Computed values

When a freestanding sheet of HfS8SnZr2 (Cm, No. 8) (layer number N = 1) is calculated with r²SCAN+D3(BJ), the cleavage energy is 0.3 J/m2.

We ran PBE+D3(BJ) on a freestanding sheet of C2PTa (P3m1, No. 156) (layer number N = 1) and found that its cleavage energy is 0.5 J/m2.

When a freestanding sheet of BiSbSeTe2 (R3m, No. 160) (2-layer) is calculated with PBE+D3(BJ), the cleavage energy is 0.5 J/m2.

When a freestanding sheet of romarchite (OSn) (3-layer) is calculated with LDA, the cleavage energy is 0.5 J/m2.

When a freestanding sheet of Cl4MgZn (P2/m, No. 10) (2-layer) is calculated with PET-OMAD-S+D3(BJ) (machine-learned potential), the cleavage energy is 0.3 J/m2.

When a sheet of TiSnS2Se2 (Cm) (2 layers) is calculated with LDA (remark: doubtful: it includes the strain energy of another functional's geometry), the cleavage energy is 0.2 J/m2.

When a freestanding sheet of OTl2 (R-3m, No. 166) (layer number N = 1) is calculated with PET-OMat-S+D3(BJ) (machine-learned potential), the cleavage energy is 0.4 J/m2.

When a sheet of VS2 (P-3m1) (4 layers) is calculated with PBE+D3(BJ), the cleavage energy is 0.6 J/m2.

We ran rev-vdW-DF2 on a freestanding sheet of orthorhombic GeSe (4-layer) (remark: doubtful) and found that its cleavage energy is 0.4 J/m2.

When a freestanding sheet of BN (P-6m2, No. 187) (layer number N = 1) is calculated with r²SCAN+rVV10, the cleavage energy is 0.4 J/m2.

When a freestanding sheet of Sb2Se3 (Pnma, No. 62) (layer number N = 1) is calculated with PET-OMAD-S+D3(BJ) (machine-learned potential), the cleavage energy is 0.9 J/m2.

When a sheet of SnCuO2 (P4mm) (2 layers) is calculated with LDA (remark: doubtful: it includes the strain energy of another functional's geometry), the cleavage energy is 0.2 J/m2.